First-principles data

Gd₃Al₄CmO₁₂ (Pm)
functional: HSE
calculated energy band gap: 6.26 eV

LaCuF6 (R-3m)
functional: HSE
calculated energy band gap: 3.95 eV

RbLa(NH₂)₄ (C2/c)
functional: HSE
calculated energy band gap: 3.85 eV

Rb₂B₂S₅ (Pnma)
functional: HSE
calculated energy band gap: 3.91 eV

Bi₂AuSe₂ (P2₁/m)
functional: HSE
calculated energy band gap: 0.00 eV

Tl₃TcBr₇ (Cm)
functional: HSE
calculated energy band gap: 2.07 eV

CsUOBr₄ (C2/m)
functional: HSE
calculated energy band gap: 3.12 eV

La₂RuRh₃Ge₄ (P4̄m2)
functional: r²SCAN
calculated energy band gap: 0.00 eV

K2HfTeSe2 (Cmcm)
functional: HSE
calculated energy band gap: 1.74 eV

YCuS₂ (Pnma)
functional: HSE
calculated energy band gap: 2.67 eV

KCe₂S₄ (Fd3̄m)
functional: r2SCAN+rVV10
calculated energy band gap: 0.00 eV

C₁₂H₈N₂O₄S₂ (C2/c)
functional: HSE
calculated energy band gap: 3.14 eV